DFT results

Formula & System & Theory & Remark & log10 of the uptake selectivity for W(110) over Si3N4 (ratio of rates) at 150 °C & log10 of the uptake selectivity for W(110) over Si3N4 (ratio of rates) at 250 °C & log10 of the uptake selectivity for W(110) over Si3N4 (ratio of rates) at 350 °C \\
\hline
bare W(110) versus amorphous Si3N4 with 4.3 NH2 and 4.3 NH per nm² & initial uptake of (cyclopentadienyl)trimethoxohafnium after the inhibitor bis(dimethylamino)dimethylsilane (100 Pa; a layer with a one-molecule gap in each cell wherever it stays), 10 Pa precursor partial pressure & transition-state theory on rev-vdW-DF2//r²SCAN+rVV10 (no better than guessing on published processes) & this method missed its lab check on sticking probabilities; first steps on ideal surfaces, not a film's selectivity; one patch of a glass that a learned potential made; the slab has a lower form; this approach missed its lab check on selectivity; uptake on W(110) may be too high & 5.4 & 6.0 & 6.5 \\